Computed values

1. gas-phase dissociative ionization e⁻ + SbH(tBu)2 → SbH(tBu)⁺ (rearranged) + tBu + 2 e⁻: PBE0-D3(BJ)//ωB97X-D3(BJ) (remark: not checked against measurements) thermochemical threshold energy at 0 K 9.39 eV